{"formula": "Rh8InSb2", "sg": "#71", "case": "121Sb Mössbauer spectrum", "xc": "r2SCAN", "Sb isomer shift δ (vs. InSb) [mm/s]": 2.38, "Sb quadrupole coupling constant [mm/s]": 2.06, "electric field gradient (EFG) V_zz at antimony nuclei [×10²¹ V/m²]": -4.70, "η of the EFG at Sb": 0.37}
{"formula": "LiVO2F2", "sg": "#11", "xc": "r2SCAN", "convex hull distance ΔE_hull [meV atom⁻¹]": 21, "E_coh [eV per atom]": 5.11, "ρ_calc [g cm⁻³]": 3.24}